We ran r2SCAN meta-GGA on Zr₂FeIr₉ (P4/mmm, No. 123) and found that its partial DOS of Zr 4d states at E_F per eV and Zr atom is 0.26, its partial DOS of Fe 3d states at E_F per eV and Fe atom is 0.35 and its partial DOS of Ir 5d states at E_F per eV and Ir atom is 0.69.
We ran r2SCAN meta-GGA on La₄Ga₂O (I4/mmm, No. 139) and found that its partial DOS of La 5d states at E_F per eV and La atom is 0.66, its partial DOS of La 4f states at E_F per eV and La atom is 0.10, its partial DOS of Ga 4s states at E_F per eV and Ga atom is 0.020, its partial DOS of Ga 4p states at E_F per eV and Ga atom is 0.40 and its partial DOS of O 2p states at E_F per eV and O atom is 0.015.
We ran r2SCAN meta-GGA on Sc₂MnGa₈ (P4/mmm, No. 123) and found that its partial DOS of Sc 3d states at E_F per eV and Sc atom is 0.48, its partial DOS of Mn 3d states at E_F per eV and Mn atom is 0.71, its partial DOS of Ga 4s states at E_F per eV and Ga atom is 0.060 and its partial DOS of Ga 4p states at E_F per eV and Ga atom is 0.20.
When CaCo2Ga2 (P4/nmm) is calculated with r2SCAN meta-GGA, the partial DOS of Ca 3d states at E_F per eV and Ca atom is 0.24, the partial DOS of Co 3d states at E_F per eV and Co atom is 0.81, the partial DOS of Ga 4s states at E_F per eV and Ga atom is 0.050 and the partial DOS of Ga 4p states at E_F per eV and Ga atom is 0.23.
When TlCuOsO₅ (C2/c, No. 15) is calculated with r²SCAN+U, the partial DOS of Tl 6s states at E_F per eV and Tl atom is 0.066, the partial DOS of Tl 6p states at E_F per eV and Tl atom is 0.021, the partial DOS of Cu 3d states at E_F per eV and Cu atom is 0.13, the partial DOS of Os 5d states at E_F per eV and Os atom is 0.27 and the partial DOS of O 2p states at E_F per eV and O atom is 0.075.
We ran r2SCAN meta-GGA on BaSr₂Ag₂ (P4/mbm, No. 127) and found that its partial DOS of Ba 5d states at E_F per eV and Ba atom is 0.87, its partial DOS of Sr 4d states at E_F per eV and Sr atom is 0.46 and its partial DOS of Ag 4d states at E_F per eV and Ag atom is 0.019.
When Ba₂Sr₃Ag₄ (P2₁/c, No. 14) is calculated with r2SCAN meta-GGA, the partial DOS of Ba 5d states at E_F per eV and Ba atom is 0.89, the partial DOS of Sr 4d states at E_F per eV and Sr atom is 0.61 and the partial DOS of Ag 4d states at E_F per eV and Ag atom is 0.024.
We ran r2SCAN meta-GGA on ScZr5 (P-62m) and found that its partial DOS of Sc 3d states at E_F per eV and Sc atom is 0.41 and its partial DOS of Zr 4d states at E_F per eV and Zr atom is 0.59.
We ran r2SCAN meta-GGA on ScMg (Pmmn, No. 59) and found that its partial DOS of Sc 3d states at E_F per eV and Sc atom is 1.35.
When Pt₃Au₃Te₈ (R3̄m, No. 166) is calculated with r²SCAN+rVV10, the partial DOS of Pt 5d states at E_F per eV and Pt atom is 0.36, the partial DOS of Au 5d states at E_F per eV and Au atom is 0.20, the partial DOS of Te 5s states at E_F per eV and Te atom is 0.036 and the partial DOS of Te 5p states at E_F per eV and Te atom is 0.48.
When Fe₃Co₅ (P4/mmm, No. 123) is calculated with r2SCAN meta-GGA, the partial DOS of Fe 3d states at E_F per eV and Fe atom is 0.58 and the partial DOS of Co 3d states at E_F per eV and Co atom is 0.70.
When BaIr5Si3 (Cmcm) is calculated with r2SCAN meta-GGA, the partial DOS of Ba 5d states at E_F per eV and Ba atom is 0.36, the partial DOS of Ir 5d states at E_F per eV and Ir atom is 0.69 and the partial DOS of Si 3p states at E_F per eV and Si atom is 0.27.